Calculated properties

At the r2SCAN+rVV10 level, hexagonal KTlTe2 (space group P-6m2) (gap: own, wavelength: 2000, thickness: 500) shows a computed energy of the absorption threshold above the fundamental gap of 1.15 eV, a computed Kane energy at the minimum direct band gap of 0.00 eV, a polarization anisotropy of the absorption onset of 1.16 eV, an absorption coefficient at 2000 nm of 0.00 per μm and a theoretical maximum solar cell efficiency for a film 500 nm thick of 1.5 %.

According to an independent-particle absorption spectrum (r2SCAN, shifted to HSE06's gap), tetragonal LuAgSe2 (space group P-421m) (gap: HSE06, wavelength: 589, thickness: 500) has a computed energy of the absorption threshold above the fundamental gap of 0.54 eV, a polarization anisotropy of the absorption onset of 0.00 eV, an absorption coefficient at 589 nm of 0.00 per μm, a theoretical maximum solar cell efficiency for a film 500 nm thick of 10.1 %, an index of refraction at 589 nm of 3.05 and a Δn at 589 nm of 0.052.

At the an independent-particle absorption spectrum (r2SCAN, shifted to HSE06's gap) level, AsPSe3 (space group R3) (gap: HSE06, wavelength: 589, thickness: 50) shows a computed energy of the absorption threshold above the fundamental gap of 0.10 eV, an index of refraction at 589 nm of 5.27 and a Δn at 589 nm of 1.352.

At the r²SCAN level, LuScSe3 (space group R-3) (gap: own, wavelength: 589, thickness: 500) shows a computed energy of the absorption threshold above the fundamental gap of 0.20 eV, a computed Kane energy at the minimum direct band gap of 1.21 eV, a polarization anisotropy of the absorption onset of 0.22 eV, an absorption coefficient at 589 nm of 23.91 per μm, a theoretical maximum solar cell efficiency for a film 500 nm thick of 25.7 % and an index of refraction at 589 nm of 3.80.

According to an independent-particle absorption spectrum (r2SCAN, shifted to HSE06's gap), hexagonal NaBa2Mg2Sb2As (space group P63/mmc) (gap: HSE06, wavelength: 589, thickness: 50) has a computed energy of the absorption threshold above the fundamental gap of 0.54 eV, an index of refraction at 589 nm of 3.66 and a Δn at 589 nm of 0.307.

According to an independent-particle absorption spectrum (r2SCAN, shifted to HSE06's gap), monoclinic AlWO4 (space group C2/m) (gap: HSE06, wavelength: 589, thickness: 500) has a computed energy of the absorption threshold above the fundamental gap of 0.09 eV, an index of refraction at 589 nm of 2.43 and a Δn at 589 nm of 0.523.

According to an independent-particle absorption spectrum (r2SCAN, shifted to HSE06's gap), CsLuF4 (space group Cmcm) (gap: HSE06, wavelength: 589, thickness: 500) has a computed energy of the absorption threshold above the fundamental gap of 0.23 eV, a polarization anisotropy of the absorption onset of 0.05 eV, an absorption coefficient at 589 nm of 0.00 per μm, a theoretical maximum solar cell efficiency for a film 500 nm thick of 0.0 %, an index of refraction at 589 nm of 1.45 and a Δn at 589 nm of 0.015.

According to an independent-particle absorption spectrum (r2SCAN+rVV10, shifted to HSE06's gap), cubic Rb2SBr6 (space group Fm-3m) (gap: HSE06, wavelength: 589, thickness: 500) has a computed energy of the absorption threshold above the fundamental gap of 0.35 eV, a polarization anisotropy of the absorption onset of 0.00 eV, an absorption coefficient at 589 nm of 0.00 per μm, a theoretical maximum solar cell efficiency for a film 500 nm thick of 12.7 %, an index of refraction at 589 nm of 2.95 and a Δn at 589 nm of 0.000.